DFT results

Within r2SCAN+rVV10, the reaction SiHCl3(g) → SiCl3* + H* (dissociative adsorption; SiCl3 goes to the Sn atom and H to the Ge atom) at the two atoms of one dimer (bare Ge and bare Sn) on adsorbate-free Ge(001)-(2×1) (2.56 nm² simulation cell) is found to have a Si-Sn distance at the transition state (a bond that the reaction forms) of 2.84 Å, a H-Ge distance at the transition state (a bond that the reaction forms) of 1.74 Å, a Si-H distance at the transition state (a bond that the reaction breaks) of 1.71 Å and a lower bound on the transition state's imaginary frequency of 85 cm-1.